According to GGA-PBEsol, LaScTa2O8 [Cm] (uniaxial strain ε = -1% along [100]) (remark: doubtful) has a CBM effective mass of 1.52 m0.
At the r²SCAN level, Rb<sub>5</sub>AgTe<sub>3</sub> [P-62m, hexagonal] (at 4 GPa) shows a CBM effective mass of 0.27 m0.
According to SevenNet-0 (machine-learned potential), NbCr<sub>2</sub>RuCN [Pm, monoclinic] (+1% biaxial strain in the (001) plane) (remark: doubtful: it relaxed to a cell whose proportions differ from the given one's by over 8%) has a volume per atom of 11.4 A^3/atom.
According to rev-vdW-DF2, HfMoSe3Te [P3m1] (+3% biaxial strain in the (0001) plane, other dimensions held) has an average nearest-neighbor distance of 2.668 Å, a shortest Hf–X distance (X in the first shell) of 2.637 Å and a maximum first-shell Hf–neighbour separation r<sub>max</sub> of 2.902 Å.
According to GGA-PBEsol, Fe<sub>7</sub>Co [Im-3m, cubic] (-1.2% biaxial strain in the (001) plane) has a density of 8.643 g/cm^3, an average nearest-neighbor distance of 2.412 Å, a shortest Co–X distance (X in the first shell) of 2.412 Å, a maximum first-shell Co–neighbour separation r<sub>max</sub> of 2.412 Å and a perpendicular strain ε<sub>⊥</sub> along the (001) normal of 1.264 %.
According to PW91, Mn<sub>2</sub>ReCSn [P4/mmm, tetragonal] (-0.5% biaxial strain in the (001) plane) has a magnetization M of 0.56 Bohr magnetons per atom.
According to rev-vdW-DF2, ordered GeS<sub>0.5</sub>Se<sub>0.5</sub> [Pmn2<sub>1</sub>, orthorhombic] (-1.2% biaxial strain in the (010) plane) has a lattice parameter a of 3.742 Å, a unit cell dimension b of 10.86 Å, a lattice constant c of 4.302 Å, a density of 4.867 g/cm^3, an average nearest-neighbor distance of 2.510 Å and a shortest Se–X distance (X in the first shell) of 2.573 Å.
At the PBE+D3(BJ) level, Re<sub>4</sub>S<sub>3</sub>Se<sub>4</sub>Te [Cm, monoclinic] shows a volume per atom of 19.3 A^3/atom.
According to GGA-PBEsol, a sheet of Bi<sub>2</sub>S<sub>3</sub> (on the lattice of Bi2Se3) (remark: doubtful) has a directional harmonic mean hole mass ⟨1/m<sub>h</sub>*⟩⁻¹ of 0.773 m0.
According to PW91+U, CdCu3O4 [Pm] (at 10 GPa) has an electronic DOS g(E<sub>F</sub>) of 0.518 states/eV per atom.
According to GGA-PBEsol, KHgAs<sub>3</sub>O<sub>6</sub> [R3, rhombohedral] has a lowest q = 0 optical phonon frequency ν<sub>opt</sub> (minus sign if imaginary) of 51.47 cm^-1, a mean clamped-ion dielectric constant of 4.372 and a direction-averaged n(0) of 2.091.
According to r2SCAN+D3(BJ), hexagonal GaTe [P63/mmc] (remark: doubtful: it includes the strain energy of another functional's geometry) has an E<sub>f</sub> of -0.41 eV/atom. Experimentally, GaTe (C2/m) has a formation enthalpy of -78 kJ/mol (298 K, calorimetry).